## (Ca, Nb)-codoped t-HfO2 (P42/nmc) with dopants on 6.25% and 12.5% of cation sites, respectively, stress-free, one quasi-random Hf26Nb4Ca2O64 cell
r²SCAN+rVV10 results
remark: the tetragonal cell is distorted, and is tetragonal only on average
mean Bader charge on Nb atoms: 2.87 e
mean Bader charge on Hf atoms: 2.73 e
mean Bader charge on Ca atoms: 1.59 e
mean Bader charge on O atoms: -1.34 e